Computed values

When the (110) surface of W2IrRh [P4/mmm] (7.7 Å film) is calculated with r2SCAN, the near-Fermi-level density of states (DOS, window half-width ≈ 0.2 eV) is 0.936 states/eV per atom. We ran r2SCAN+rVV10 on SrSc4Ni5 [P4/mmm] and found that its average volume per atom is 17 Å³ per atom. When ordered Ta0.875Nb0.125 [#139] is calculated with vdW-DF2, the near-Fermi-level density of states (DOS, window half-width ≈ 0.2 eV) is 1.392 states/eV per atom. We ran PET-OMat-S (machine-learned potential) on a neutral V_S center (site 2 of 3) in Zn8S3Se3Te2 [#156] (48-atom supercell, referenced to the pure elements) and found that its formation energy is 3.6 eV. When a Hf_Zr center (site 2 of 2) in CaZr3N4 [#194] (1 of 18 replaced) is calculated with r2SCAN (remark: doubtful), the substitution energy is -0.1 eV. When IrSF [P3m1] is calculated with LDA, the me* is 1.23 mₑ. When TiIrGa5 [#123] is calculated with r2SCAN+SOC, the near-Fermi-level density of states (DOS, window half-width ≈ 0.4 eV) is 0.423 states/eV per atom. We ran PBEsol on the (10-10) surface of CoAuCu4Sn6 [P-3m1] (7.1 Å film) and found that its near-Fermi-level density of states (DOS, window half-width ≈ 0.2 eV) is 0.648 states/eV per atom. We ran HLE17 on the (11-20) surface of NaBC [P63/mmc] (7.0 Å film) and found that its calculated band gap is 1.6 eV. We ran LDA on a C_Ga center (site 1 of 3) in Ga7Te10 [#155] (1 of 14 replaced) (remark: doubtful: it includes the strain energy of another functional's geometry) and found that its substitution energy is 4.8 eV. When the (110) facet of VNi2Zn [#123] (5.4 Å thick film) is calculated with HISS, the calculated band gap is 0.0 eV. We ran HSE06 on a neutral Al_As center in In3AlAsSb3 [#5] (48-atom supercell) and found that its calculated largest Eg near the Fermi energy is 0.341 eV.